Calculations on quartz-type BAsO4 (P3121) with DFT (r2SCAN) yield a formation energy from the elements of -1.79 eV atom⁻¹.
With r²SCAN+rVV10, we obtain for LiTlO2 (R-3m) a formation energy from the elements of -1.28 eV atom⁻¹.
Calculations on Rb2O (P-3m1) with HSE06+D3 yield a formation energy from the elements of -1.00 eV atom⁻¹. In the lab, Rb2O (antifluorite, Fm-3m) shows a formation enthalpy of -330 kJ/mol, or -1.14 eV/atom (298 K).
With r²SCAN+rVV10, we obtain for tetragonal AuI (P42/ncm) a formation energy from the elements of -0.03 eV atom⁻¹. In experiments on it, the formation enthalpy is 0.2 kcal/mol (298 K).
With DFT (LDA), we obtain for cubic CdSc2O4 (Fd-3m) a formation energy from the elements of -3.16 eV atom⁻¹.
Calculations on rock-salt ScAs (Fm-3m) with r²SCAN+rVV10 yield a formation energy from the elements of -1.61 eV atom⁻¹. As measured, it has a formation enthalpy of -272.7 kJ/mol (NaCl type, 298 K).
With r²SCAN+U, we obtain for orthorhombic Ba2CuFeO5 (Pmc21) a formation energy from the elements of -2.05 eV atom⁻¹.
With DFT (PBE), we obtain for TlSe (Fm-3m) a formation energy from the elements of -0.25 eV atom⁻¹. When TlSe (I4/mcm) is measured, the formation enthalpy is -14.57 kcal/mol (298 K).
Calculations on tetragonal Bi2PoO4Cl2 (I4/mmm) with r²SCAN+rVV10 yield a formation energy from the elements of -1.37 eV atom⁻¹.
With r²SCAN+rVV10, we obtain for rhombohedral Sr11Te9Cl4 (R-3m) a formation energy from the elements of -2.25 eV atom⁻¹.
Calculations on tetragonal Cs4LiSiO4 (P-4) with DFT (PBE) yield a formation energy from the elements of -1.84 eV atom⁻¹.
Calculations on triclinic Pb2LaF7 (P1) with DFT (r2SCAN) yield a formation energy from the elements of -3.32 eV atom⁻¹.
Calculations on tetragonal Na2RaSrAs2 (P4/nmm) with r²SCAN+rVV10 yield a formation energy from the elements of -0.99 eV atom⁻¹.
With DFT (PBE), we obtain for rhombohedral SrYTe2 (R-3m) a formation energy from the elements of -1.51 eV atom⁻¹.
With r²SCAN+U, we obtain for monoclinic KMn2O4 (C2/m) a formation energy from the elements of -1.99 eV atom⁻¹.
With DFT (r2SCAN), we obtain for tetragonal LuMn2Si2 (I4/mmm) a formation energy from the elements of -0.61 eV atom⁻¹.